DFT results

compound & system & method & remark & shortest bond from adsorbate H to surface Nb [Å] \\
\hline
adsorbed atomic H on Si-terminated NbSi$_{2}$(10$\bar{1}$2) precovered with 16.3 × 10¹⁴ F atoms/cm² & supercell area of 1.53 nm² & rev-vdW-DF2 & the surface itself rearranges; an adsorbed state may be short-lived; the layer has a lower arrangement that the search missed; may include a further rebuilding of the surface & 1.89 \\